Simulation summary

r²SCAN+rVV10 predicts that the reaction SiH2(g) → SiH2* (addition to dangling bonds; the Si atom bridges the two sites) at an atom of a step's edge and a top atom bonded to it (bare C and bare Si) on stepped (0001) surface of 4H-SiC (bilayer step height), all other surface sites capped by H (cell cross-section 2.62 nm² parallel to the surface) has a Si-C bond length of the newly formed bond in the product of 1.91 Å and an interatomic distance of the newly created Si-Si bond in the reaction product of 2.26 Å. r²SCAN+rVV10 gives the etch step (*Si)3SiF + CF3(g) → (*Si)2SiF(CF3) + *Si• (CF3• breaking the Si-Si back bond) on Si(111), with one F on each top Si atom (1.15 nm² cell) (remark: its electronic state is in doubt) a length of the newly formed Si-C bond in the product of 1.95 Å.